Calculated properties

Crystal & Space group & Method & Calculated minimum direct gap minus fundamental gap from G0W0, excluding exciton binding [eV] \\
\hline
LiPb2Br5 & C2/c & G0W0@r²SCAN & 0.14 \\
Nb1 O3 Rb1 & R3m, rhombohedral & G0W0@r²SCAN & 0.84 \\